First-principles data

Crystal & Method & Remark & Result \\
\hline
one Ag atom on free-standing monolayer h-BN with a divacancy & RPBE on r2SCAN+rVV10 geometries & not checked against measurements; leaving the opening costs more & barrier to cross the sheet from its landing position 0.24 eV \\
one V adatom on unsupported graphene with a four-atom hole (a C and its three first neighbours) whose 6 dangling bonds are each passivated by one H & rev-vdW-DF2 on r2SCAN+rVV10 geometries & not checked against measurements; may not be converged; leaving the opening costs more & barrier to cross the sheet from its landing position 0.46 eV \\
single Ru atom on freestanding 1T-PtS$_2$ monolayer with one S vacancy in the top S layer & rev-vdW-DF2 on r2SCAN+rVV10 geometries & not checked against measurements; from below, a trap on the path costs more to leave; assumes that the spin changes freely & activation energy for passing through the sheet from above, starting from the landing site 1.61 eV; penetration barrier from below, relative to the landing site 1.18 eV \\
one V atom on a free-standing trigonal-prismatic (1H) WSe$_2$ monolayer lacking one Se atom in the upper face and the Se atom directly beneath it & r2SCAN+rVV10 & not checked against measurements & barrier to cross the sheet from its landing position 1.98 eV \\
Mo adatom on a free-standing 1H-MoS$_2$ monolayer containing a single top-layer S vacancy & RPBE on r2SCAN+rVV10 geometries & not checked against measurements; from below, a trap on the path costs more to leave; assumes that the spin changes freely & activation energy for passing through the sheet from above, starting from the landing site 3.65 eV; penetration barrier from below, relative to the landing site 1.62 eV \\
one Mg atom on unsupported monolayer h-BN with a hole formed by removing one N and its three neighbours, its 6 rim atoms each bonded to one H & rev-vdW-DF2 on r2SCAN+rVV10 geometries & not checked against measurements & barrier to cross the sheet from its landing position 1.88 eV \\
one Ir atom on free-standing pristine graphene, at 2% biaxial tension & rev-vdW-DF2 on r2SCAN+rVV10 geometries & not checked against measurements & barrier to cross the sheet from its landing position 6.62 eV \\
Li adatom on freestanding pristine h-BN monolayer, biaxially stretched by 4% & rev-vdW-DF2 on r2SCAN+rVV10 geometries & not checked against measurements & barrier to cross the sheet from its landing position 5.23 eV \\
one Zn atom on free-standing monolayer 1H-WS2 with one W vacancy & r2SCAN+rVV10 & not checked against measurements; the atom falls into the opening, which then holds it; leaving the opening costs more & barrier to cross the sheet from its landing position 0.00 eV \\
Ru adatom on free-standing graphene with a hexavacancy (one six-membered ring missing) whose 6 rim atoms are replaced by O & r2SCAN+rVV10 & not checked against measurements; the atom falls into the opening, which then holds it; a hop in from further out wasn't calculated & barrier to cross the sheet from its landing position 0.00 eV \\
Cr adatom on a free-standing 1H-NbS$_2$ monolayer containing a single top-layer S vacancy & r2SCAN+rVV10 on rev-vdW-DF2 geometries & not checked against measurements; assumes that the spin changes freely; noisy, as this method makes the sheet falsely magnetic & activation energy for passing through the sheet from above, starting from the landing site 2.72 eV; penetration barrier from below, relative to the landing site 2.72 eV \\
Sn adatom on free-standing graphene with a hexavacancy (one six-membered ring missing) whose 6 rim atoms are replaced by N & r2SCAN+rVV10 & not checked against measurements; the atom falls into the opening, which then holds it; leaving the opening costs more & barrier to cross the sheet from its landing position 0.00 eV \\